Simulation summary

| compound | symmetry | functional | result |
|---|---|---|---|
| Ba1 Mg3 Pt2 | #12 | r2SCAN | computed band gap with spin-orbit coupling 0.00 eV |
| As6 Ca3 Hf1 Zr2 | #12 | r2SCAN | volume 23.0 Å³/atom |